When a surface O atom (bonded to 2 Ta, and to Al of the adsorbate; 1.7 Å below the adsorbate-free surface's top heavy atom) beside the adsorbed product of the step O-AlMe(OiPr)* + H2O → O-Al(OH)(OiPr)* + CH4 (earlier: AlMe2(OiPr) monomer binds at O-H and loses Me as CH4) on amorphous Ta2O5 with 4.7 OH per nm² (coverage 0.79 per nm²) is calculated with r2SCAN+rVV10 (remark: one small patch, and a learned potential made the glass; the surface is metastable, as it has a lower form; the product may have lower forms), the shortest bond length O-Ta is 2.01 Å, the longest bond length O-Ta is 2.11 Å and the bond length O-Al (to the adsorbate) is 1.82 Å.